DFT results

Within r2SCAN, RbAgF4 [I4/mcm] is found to have a rubidium 4p occupation number per atom of 6.0, a VBM-referenced center of mass of the occupied Rb 4p partial DOS of -6.66 eV, a silver 4d occupation number per atom of 8.9, a VBM-referenced center of mass of the occupied Ag 4d partial DOS of -2.78 eV, a fluorine 2p occupation number per atom of 5.6 and a VBM-referenced center of mass of the occupied F 2p partial DOS of -1.68 eV.
monoclinic La8Rh2Ir3 [C2/m, no. 12] was studied in r2SCAN, where its iridium 5d occupation number per atom equals 8.0 and its band center ε_5d − E_F of occupied Ir states equals -2.79 eV.
Within r2SCAN, tetragonal HoMn2Ge2 [I4/mmm, no. 139] is found to have a germanium 4p occupation number per atom of 3.3 and a band center ε_4p − E_F of occupied Ge states of -3.43 eV.
tetragonal LaAcPa2O8 [I-4m2, no. 119] was studied in r2SCAN, where its oxygen 2p occupation number per atom equals 4.7 and its VBM-referenced center of mass of the occupied O 2p partial DOS equals -1.84 eV.
Within r2SCAN, WNiRhPt3 [Cmcm] is found to have a platinum 5d occupation number per atom of 8.9 and a band center ε_5d − E_F of occupied Pt states of -3.88 eV.
orthorhombic FeSe2 [Cmce, no. 64] was studied in r2SCAN+rVV10, where its iron 3d occupation number per atom equals 6.5, its band center ε_3d − E_F of occupied Fe states equals -3.00 eV, its selenium 4p occupation number per atom equals 4.4 and its band center ε_4p − E_F of occupied Se states equals -3.48 eV.
cubic Ag3NbSe4 [P-43m, no. 215] was studied in r2SCAN+rVV10, where its silver 4d occupation number per atom equals 9.7, its VBM-referenced center of mass of the occupied Ag 4d partial DOS equals -3.96 eV, its niobium 4d occupation number per atom equals 4.1, its VBM-referenced center of mass of the occupied Nb 4d partial DOS equals -2.99 eV, its selenium 4p occupation number per atom equals 4.6 and its VBM-referenced center of mass of the occupied Se 4p partial DOS equals -2.86 eV.
tetragonal Sr2Au4ZnAl3 [P-4m2, no. 115] was studied in r2SCAN, where its gold 5d occupation number per atom equals 9.7, its band center ε_5d − E_F of occupied Au states equals -5.24 eV, its zinc 3d occupation number per atom equals 10, its band center ε_3d − E_F of occupied Zn states equals -7.55 eV, its aluminum 3p occupation number per atom equals 2.7 and its band center ε_3p − E_F of occupied Al states equals -2.90 eV.